* Cd3Hg5Be2S2Te8 [Pm]: PET-OMAD-S (machine-learned potential) volume 30.0 Å³ per atom
* CdIn5Al6N12 [Amm2], close pair: DFT (PBEsol) interaction energy of the pair (negative for attraction) -0.049 eV
* rhombohedral V₃C₂ [R-3c], (0001) surface, film 9.1 angstroms in thickness: DFT (r2SCAN) mean distance to the nearest neighbour 1.960 Å, distance between the film's outermost nuclei 8.606 Å, shortest distance between two atoms 1.900 Å
* monoclinic Li₂RbCs₃Sb₂ [Pm]: DFT (PBEsol) volume 40.9 Å³ per atom
* Pt2Cu3Al2 [R3m], neutral Cu vacancy (next to 6 Al and 6 Cu), 28-atom cell, from the pure elements: SevenNet-0 (machine-learned potential) defect formation energy 0.71 eV
* tetragonal ordered AlP₀.₈Sb₀.₂ [I-4], (100) surface, film 13.3 angstroms in thickness: hybrid DFT (HSE06) calculated band gap 1.12 eV
* orthorhombic AlPdPt₂ [Fmmm]: DFT (r2SCAN) lattice constant a 7.653 Å, lattice constant b 7.705 Å, lattice constant c 7.957 Å
* tetragonal CdMg₂CaTe₂Se₂ [I4/mmm]: rMS-RPBEl energy of formation -1.00 eV per atom
* scheelite SrWO4 [I41/a], Cu substituting for W, 1 in 8: DFT (PBEsol) net spin moment of the cell 5 μB, largest spin moment on one atom 1.122 μB
* cubic OsTiSr₂O₆ [Fm-3m], point defect V_O×, 40-atom supercell: DFT (r2SCAN) density of states within about 0.4 eV of the Fermi level 0.503 states/eV per atom
* monoclinic ZnRb₂AsH [P2₁/m], (010) surface, film 8.4 angstroms in thickness: hybrid DFT (HSE06) electron affinity 1.12 eV
* trigonal Al₂InAs₃ [P3m1], point defect V_As× (site 3 of 6), 36-atom cell, chemical potentials of the pure elements: DFT-LDA (remark: doubtful: it includes the strain energy of another functional's geometry) defect formation energy 4.08 eV
* tetragonal AlCsTe₂ [I4/mcm], (100) surface, film 9.0 angstroms in thickness: LAK (remark: doubtful: it includes the strain energy of another functional's geometry) surface energy 0.22 J/m²
* hexagonal AuTi₄C₂As [P-6m2], point defect Li_Au, sublattice concentration 1/4: DFT-LDA (remark: doubtful: it includes the strain energy of another functional's geometry) substitution energy 0.90 eV
* monoclinic ordered Ta₀.₅Nb₀.₅S₂ [Pm]: DFT-LDA (remark: doubtful: it includes the strain energy of another functional's geometry) energy of mixing from TaS2 and NbS2 in the R3m structure -0.844 meV/atom
* monoclinic MoTiS₂SeTe [Pm]: rVV10 (remark: doubtful: the cell and its end members may not have kept one structure) energy of mixing from Mo2S2SeTe and Ti2S2SeTe in the Pm structure 30.95 meV/atom